First-principles data

WMoS4 (tungsten molybdenum sulfide), isolated sheet, biaxial strain ε∥ = +3% | GFN1-xTB (tight binding) | energy relative to the unstrained cell 19.80 meV/atom | mean in-plane stress, positive in tension 3.299 N/m
TiTaGe4 (titanium tantalum germanide) in F222, #22, +1% biaxial strain parallel to (100) | MACE-MPA-0 (machine-learned potential) | energy relative to the unstrained cell 3.513 meV/atom | mean in-plane stress, positive in tension 3.426 GPa
cubic BaF2 in Fm-3m, #225, biaxially strained by -3% in the (110) plane, cell otherwise fixed | DFT (PBE) (remark: doubtful) | energy relative to the unstrained cell 17.27 meV/atom
MgH4ZnO4 in P2/m, #10, +1.2% biaxial strain parallel to (100) | PBE+D3(BJ) | energy relative to the unstrained cell 1.139 meV/atom | mean in-plane stress, positive in tension 2.346 GPa
Li2NiZrO4 in C2/m, -0.8% uniaxial strain along [010] | MACE-MPA-0 (machine-learned potential) | energy relative to the unstrained cell 0.407 meV/atom | uniaxial stress, positive in tension -1.599 GPa
PbSn2C3 (lead tin carbide) in P3m1, #156, -3% [0001] uniaxial strain, lateral dimensions fixed | SevenNet-0 (machine-learned potential) | energy relative to the unstrained cell 11.58 meV/atom | uniaxial stress, positive in tension -7.510 GPa
ZrMoN2 (zirconium molybdenum nitride) in R-3m, #166, shear strain of +6.75% between the [0001] and [11-20] directions | PET-OMat-S (machine-learned potential) | energy relative to the unstrained cell 29.60 meV/atom | shear stress 12.73 GPa
chalcopyrite CdGeAs2 in I-42d, #122, biaxially strained by +1.5% in the (001) plane, cell otherwise fixed | DFT-LDA | energy relative to the unstrained cell 4.831 meV/atom | mean in-plane stress, positive in tension 2.050 GPa
NaLi7O4 (sodium lithium oxide) in P-43m, #215, shear strain of +1.5% between the [110] and [001] directions | PET-OMat-S (machine-learned potential) | energy relative to the unstrained cell 0.121 meV/atom | shear stress 0.295 GPa
Ni-Fe compound NiFe in P4/nmm, #129, +2% biaxial strain parallel to (110) | PET-OMat-S (machine-learned potential) | energy relative to the unstrained cell 2.693 meV/atom | mean in-plane stress, positive in tension 1.866 GPa
In4GaAs2Sb3 in Cm, #8, biaxially strained by +1.5% in the (100) plane, cell otherwise fixed | DFT (PBEsol) | energy relative to the unstrained cell 4.759 meV/atom | mean in-plane stress, positive in tension 1.628 GPa
GeSi3O8 in C2, #5, +1% biaxial strain parallel to (001) | rigid-ion Morse (force field) | energy relative to the unstrained cell 0.333 meV/atom | mean in-plane stress, positive in tension 0.315 GPa
Cd3STe2 in Cm, #8, -1.2% biaxial strain parallel to (001) | Stillinger-Weber (force field) | energy relative to the unstrained cell 2.522 meV/atom | mean in-plane stress, positive in tension -1.105 GPa
NaLiNb2O6 (sodium lithium niobium oxide) in R3, #146, +0.5% biaxial strain parallel to (10-10) | PET-OMAD-S (machine-learned potential) | energy relative to the unstrained cell 0.352 meV/atom | mean in-plane stress, positive in tension 1.005 GPa
Ge2BiSbSe5 in R3m, #160, biaxially strained by +1% in the (0001) plane, cell otherwise fixed | rev-vdW-DF2 | energy relative to the unstrained cell 1.294 meV/atom | mean in-plane stress, positive in tension 1.000 GPa
2H-LiNbS2, -1.2% strain applied along the [11-20] axis | DFT (PBEsol) | energy relative to the unstrained cell 1.406 meV/atom | uniaxial stress, positive in tension -2.276 GPa